Within LAK on r²SCAN geometries, an O atom (bonded to 1 Ga and 2 Zn at 1.79 to 2.05 Å) in InGaZnO4 (amorphous) (defect-free, melt-quenched sample 3) (remark: such values missed their lab check; a learned potential made the glass; the sign means little, as η is near 1) is found to have an electric quadrupole coupling constant C_Q of the O-17 nucleus of 4.16 MHz.